We ran r2SCAN+rVV10 on a Sn dopant on an I site in IOF3 (P212121, No. 19) (25% Sn substitution) and found that its net spin magnetisation per cell is 1 μB and its largest on-site spin moment is 0.210 μB.
When a Ru dopant on a Ni site in ilmenite-type NiTiO3 (1 in every 8 substituted) is calculated with r2SCAN+rVV10 (remark: not the ground state), the net spin magnetisation per cell is 14 μB and the largest on-site spin moment is 1.652 μB.
We ran WC on a neutral missing Sb atom in B4PAsSb2 (I-42m, No. 121) (32-atom simulation cell) and found that its net spin magnetisation per cell is 1 μB and its largest on-site spin moment is 0.227 μB.
When a neutral missing Mn atom (site 1 of 2) in YMnGeO5 (P-1, No. 2) (32-atom simulation cell) is calculated with r2SCAN+rVV10, the net spin magnetisation per cell is 3 μB and the largest on-site spin moment is 2.521 μB.
We ran HSE06 on a Ti dopant on an Al site (site 4 of 5) in ordered In0.375Al0.625P (R3m, No. 160) (1 in every 20 substituted) and found that its net spin magnetisation per cell is 1 μB and its largest on-site spin moment is 0.851 μB.
We ran r2SCAN on a neutral missing P atom (next to 3 Ga and 1 In) in ordered In0.5Ga0.5P (P3m1, No. 156) (36-atom simulation cell) (remark: doubtful) and found that its net spin magnetisation per cell is 0.237 μB and its largest on-site spin moment is 0.028 μB.
We ran LDA on Sb substituting for Te in CuAlSTe (Cc) (1 in 8) (remark: doubtful: the moment doesn't fit the electron count, so bands are partly filled on this k-mesh) and found that its net spin magnetisation per cell is 0.841 μB and its largest on-site spin moment is 0.337 μB.
When a neutral B vacancy (3-fold site) in CaB2S4 (Cc) (42-atom cell) is calculated with PBEsol, the net spin magnetisation per cell is 1 μB.
When a neutral missing Mg atom in MgZn2O3 (P-3m1, No. 164) (24-atom simulation cell) is calculated with PBEsol (remark: doubtful), the net spin magnetisation per cell is 0.366 μB and the largest on-site spin moment is 0.041 μB.
We ran PBEsol on a neutral Se vacancy (next to 2 Ba, 1 Ca and 3 Sr) in BaSr2CaSe4 (P2/m) (32-atom cell) (remark: doubtful) and found that its net spin magnetisation per cell is 0.500 μB and its largest on-site spin moment is 0.015 μB.
When a Cr dopant on a Fe site in ZrFeZn4 (F-43m, No. 216) (1 in every 4 substituted) is calculated with r2SCAN (remark: doubtful: the moment doesn't fit the electron count, so bands are partly filled on this k-mesh), the net spin magnetisation per cell is 4.784 μB and the largest on-site spin moment is 3.162 μB.
When a Ga dopant on a Zn site in La2ZnCrO6 (R-3, No. 148) (1 in every 4 substituted) is calculated with PBEsol, the net spin magnetisation per cell is 9 μB and the largest on-site spin moment is 1.866 μB.